r2SCAN+D3(BJ) predicts that ordered Mg0.5Cd0.5S (space group R-3m, No. 166) has a calculated Eg of 1.58 eV.

PBEsol predicts that CdZn2S2Se (space group I-4m2, No. 119) (1 GPa) (remark: without LO-TO splitting) has a top zone-centre optical mode of 312 cm⁻¹.

PET-OMat-S (machine-learned potential) gives ordered Sr0.5Ca0.5CuSi (space group P4mm, No. 99) a c44 of 35.25 GPa, a Hill-averaged Poisson ratio of 0.229, a polycrystalline longitudinal elastic wave velocity vl of 4.772 km s⁻¹, a polycrystalline shear wave velocity of 2.829 km s⁻¹ and an elastic-constant Debye temperature TD of 339.8 K.

PBEsol predicts that MnRu3Ga2 (space group P-3m1) has an atomic volume of 13.1 Å3/atom.

MS2 predicts that MnAu5 (space group P-62m) (at 6 GPa) has a density of states within about 0.2 eV of the Fermi energy of 0.365 states/eV per atom, an electron spin polarization in an energy window around EF of -22.46 % and a max. atomic spin moment ms of 4.144 μB.

HSE06 gives ordered Zr0.25Ti0.5Hf0.25O2 (space group Cmmm, No. 65) (using the ZrTi2GeO8 cell parameters) a calculated Eg of 3.97 eV.

HISS gives W3Rh (space group Pm-3m) (on the lattice of W3Ag) a density of states within about 0.2 eV of the Fermi energy of 0.777 states/eV per atom and a mean carrier speed at the Fermi energy of 6.291 10⁵ m/s.

r2SCAN predicts that HfAu4Zn (space group Cmmm) has a bulk resistivity at room temperature of 22.4 μΩ-cm.

HSE06 predicts that Sc6CoPtCu4 (space group C2/m, No. 12) has a formation energy per atom of -0.45 eV atom⁻¹.

EAM (force field) gives Au2Cu (space group P4/nmm, No. 129) a minimum optical phonon frequency ω_min at the Γ point (imaginary modes negative) of 48.28 cm⁻¹.

HISS gives Nb2PtAl3 (space group Cmmm) (+2% biaxial strain in the (001) plane) a density of states within about 0.2 eV of the Fermi energy of 0.278 states/eV per atom, an E_strain of 6.671 meV per atom and an average of the two in-plane principal stresses (tension taken as positive) of 3.996 GPa.

BEEF-vdW gives Ag2SbAlS4 (space group I-4, No. 82) a minimum optical phonon frequency ω_min at the Γ point (imaginary modes negative) of 19.34 cm⁻¹.